Zr-Ir-In compound Zr₂Ir₃In₂ (space group #166) | r²SCAN | average Bader charge of Zr: 1.77 e | average Bader charge of Ir: -1.51 e | average Bader charge of In: 0.50 e
Zr2PdGa2 (space group P4/mbm) | r²SCAN (remark: metallic, and in good metals electrons carry most of the heat) | Pugh ratio (K/G): 2.11 | longitudinal wave velocity: 5.30 km s⁻¹ | vt: 2.86 km s⁻¹ | average sound speed v_avg: 3.19 km s⁻¹ | θ_Debye: 363 K | theoretical minimum κL: 0.89 W/(m·K)